O11Sb2Ti4 (C2/m) by r2SCAN meta-GGA -> V/N 12 Å³ per atom
BiClHg3I2 (Pm), cell parameters taken from Cd3BiClI2 by LDA+SOC (remark: without LO-TO splitting) -> highest phonon wavenumber at q = 0 (without LO–TO splitting) 215 cm-1